DFT results

Task: estimate the LDA result for Ni6PSn2 (P-62m).
Answer: N(E) within ~0.4 eV of E_F 0.278 states/eV per atom

Q: What does LDA give for A15 niobium stannide (Pm-3n)?
A: The N(E) within ~0.4 eV of E_F is 1.160 states/eV per atom.

Task: estimate the LDA result for a germanium substitutional on aluminum (GeAl) in rhombohedral Al2FeB6 (R-3m) (doped with 25% germanium).
Answer: N(E) within ~0.4 eV of E_F 0.279 states/eV per atom, spin polarization ratio near the Fermi energy 16.03 %, total spin magnetic moment of the cell 2.896 μB and max. atomic spin moment m_s 1.621 μB

Task: estimate the PBE result for a neutral silicon-on-germanium antisite (SiGe) in monoclinic NiPt3GeSi3 (Pm) (32-atom supercell).
Answer: N(E) within ~0.4 eV of E_F 0.296 states/eV per atom

Q: What does PBEsol give for a neutral carbon-on-silicon antisite (CSi) (next to 4 Ge) in tetragonal Si3CGe2 (I-4m2) (30-atom supercell)?
A: The N(E) within ~0.4 eV of E_F is 0.137 states/eV per atom.

Q: What does PBEsol give for Ag substituting for Au in MnAu2 (I4/mmm) (1 in 18)?
A: The N(E) within ~0.4 eV of E_F is 0.361 states/eV per atom, the spin polarization ratio near the Fermi energy is -7.08 %, the total spin magnetic moment of the cell is 35.81 μB and the max. atomic spin moment m_s is 3.833 μB.

Q: What does WC give for Pb substituting for Al in C15 CaAl2 (Fd-3m) (1 in 16)?
A: The N(E) within ~0.4 eV of E_F is 0.490 states/eV per atom.

Task: estimate the r2SCAN result for a magnesium substitutional on cadmium (MgCd) in orthorhombic PbCdTi2 (Pmmm) (substituted fraction x = 1/8).
Answer: N(E) within ~0.4 eV of E_F 0.796 states/eV per atom